Computed values

DFT (r2SCAN) run on Rh5Sc2B2Ge (P4/mbm, No. 127), Si_Ge defect, substituted fraction x = 1/4 finished: electronic density of states near the Fermi level (within about 0.4 eV) = 0.249 states/eV per atom
hybrid DFT (HSE06) run on Sn3GeSi12 (Cm) finished: electronic density of states near the Fermi level (within about 0.4 eV) = 0.059 states/eV per atom
DFT-PBEsol run on (110)-oriented PtLa surface (Fm-3m, No. 225), t_film = 8.4 Å finished: surface energy γ = 1.11 J/m2
AM05 run on Pd4Pt4In (I4/mmm) (remark: doubtful: it includes the strain energy of another functional's geometry) finished: enthalpy of mixing ΔH_mix from the I4/mmm end members Pt8In and Pd8In = -30.50 meV atom⁻¹
DFT-PBEsol run on rhombohedral barium bismuthate (R3̄, rhombohedral), Ir incorporated on the Bi sublattice (site 2 of 2), 1 in 8 finished: calculated energy separation between the highest filled and lowest empty states = 0.000 eV
hybrid DFT (HSE06) run on Al2Ga3PSb4 (R3m, No. 160) (remark: doubtful: it includes the strain energy of another functional's geometry) finished: ΔH_f = -0.26 eV/atom
DFT-PBEsol run on NiGaO3 (R-3), (110) surface, 8.0 Å film finished: surface energy γ = 1.58 J/m2
hybrid DFT (HSE06) run on Co7Fe5 (P3m1, No. 156), Mn_Co defect (site 7 of 7), Mn doping level: 14.3% (remark: doubtful: the cells may be in different spin or electronic states, so their differences needn't come from the stated change) finished: electronic density of states near the Fermi level (within about 0.4 eV) = 0.477 states/eV per atom, spin polarization near the Fermi level = -54.77 %
DFT-PBEsol run on Pd8InAl2 (C2/m), (100) surface, 19.3 Å film finished: WF = 4.57 eV
mTASK run on BeCdSSe (P3m1), (11-20) surface, 13.3 Å film finished: VBM depth below vacuum = 5.34 eV
DFT (r2SCAN) run on (11-20)-oriented PtIrMg4Si2 surface (P-6m2, No. 187), t_film = 8.4 Å finished: WF = 4.25 eV
DFT (r2SCAN) run on (11-20)-oriented In5P4As surface (R-3m, No. 166), t_film = 5.8 Å finished: mean NN distance = 2.699 Å, distance between the top and bottom atomic planes of the slab = 3.979 Å, closest atom–atom distance = 2.676 Å
r²SCAN+D3(BJ) run on cubic TaKO3, Ru_Ta defect, substituted fraction x = 1/8 finished: total spin magnetic moment of the cell = 3 μB, largest on-site spin moment = 1.678 μB
hybrid DFT (HSE06) run on ZnMgSr, (001) film, thickness t ≈ 8 Å (ordered-cell indices), Ba substitution at the outermost Sr sites finished: WF = 2.01 eV
DFT-PBEsol run on AlZnIr2 (P4/mmm, No. 123) finished: cell parameter a = 4.228 Å, lattice parameter c = 2.996 Å, volumetric mass density = 14.78 g cm⁻³, mean NN distance = 2.591 Å, mean bond length at the Zn site for 8-fold coordination = 2.591 Å
rev-vdW-DF2 run on ZnHg2Cd3Se6 (Pm, No. 6), I_Se defect (site 5 of 6), substituted fraction x = 1/12 finished: calculated energy separation between the highest filled and lowest empty states = 0.000 eV
r²SCAN+SOC run on Hf5ScAu8 (Amm2) (remark: doubtful: it includes the strain energy of another functional's geometry) finished: ΔH_f = -0.63 eV/atom
DFT (r2SCAN) run on YScAl2N4 (C2/m), neutral N vacancy (next to 3 Al, 2 Sc and 1 Y), 32-atom cell finished: mean radial displacement of the defect's first coordination shell (positive outward) = 0.083 Å, maximum displacement of a host atom from its unrelaxed position = 0.238 Å
DFT (LDA) run on YRu2Ga2B (P4/mmm), Pt substituting for Ru, 1 in 8 finished: electronic density of states near the Fermi level (within about 0.4 eV) = 0.376 states/eV per atom
BEEF-vdW run on Hf2ScCaN4 (Imma, No. 74), neutral Hf_Sc defect, 32-atom simulation cell finished: electronic density of states near the Fermi level (within about 0.4 eV) = 0.191 states/eV per atom
DFT-PBEsol run on (110)-oriented Sc6As2S surface (C2/m, No. 12), t_film = 14.1 Å finished: surface energy γ = 1.55 J/m2
EAM (force field) run on (001)-oriented Ni2CoMo surface (Cmcm, No. 63), t_film = 8.3 Å finished: surface energy γ = 1.74 J/m2
DFT (r2SCAN) run on BiSn3Mg4Sr2 (P-4m2, No. 115), neutral V_Sn defect (5-fold site), 30-atom simulation cell finished: mean radial displacement of the defect's first coordination shell (positive outward) = -0.513 Å, maximum displacement of a host atom from its unrelaxed position = 2.297 Å
OFR2 run on (100)-oriented GaCuSrN surface (P4/nmm, No. 129), t_film = 15.0 Å finished: calculated E_g = 0.00 eV